Cl4 Cs2 I2 Te1 (I4/mmm, tetragonal), neutral Cl vacancy (V_Cl), 36-atom cell / DFT (PBEsol) / net spin moment of the cell: 1 μB / largest spin moment on one atom: 0.328 μB
Cu3 K1 Na2 P2 (R-3m, rhombohedral), Ag dopant on a Cu site (Ag_Cu), 1 in 12 / r2SCAN meta-GGA / substitution energy: 0.22 eV
F6 K3 Zn1 (I4/m, tetragonal), neutral interstitial F (F_i), 30-atom cell, from the pure elements / r2SCAN meta-GGA / formation energy: 0.48 eV
Se1 Ti3 (I-4, tetragonal) / SevenNet-l3i5 (machine-learned potential) / elastic constant C44: 38.83 GPa / Poisson's ratio (Hill average): 0.338 / longitudinal speed of sound in a polycrystal: 5.361 km/s / transverse speed of sound in a polycrystal: 2.650 km/s / elastic Debye temperature: 348.5 K
VSb2Se4 (P-1), Ti substituting for V (site 1 of 2), 1 in 4 / HSE06 hybrid DFT (remark: doubtful: it includes the strain energy of another functional's geometry) / substitution energy: 0.30 eV
BaMo6Te8 (R-3), neutral Mo-on-Te antisite (3-fold site), 30-atom cell / DFT (PBEsol) (remark: doubtful: the average over energy may be far from the value at the Fermi level itself, and can even change the other way) / density of states within about 0.4 eV of the Fermi level: 0.310 states/eV per atom
Cr1 Mn4 Ti3 (Im-3m, cubic) / DFT-LDA / calculated band gap: 0.00 eV
Mn1 Rh1 Si1 (Pnma, orthorhombic), Ni dopant on a Rh site (Ni_Rh), 25% Ni / DFT-LDA / density of states within about 0.4 eV of the Fermi level: 0.701 states/eV per atom / spin polarisation near the Fermi level: -20.13 % / net spin moment of the cell: 11.54 μB / largest spin moment on one atom: 2.896 μB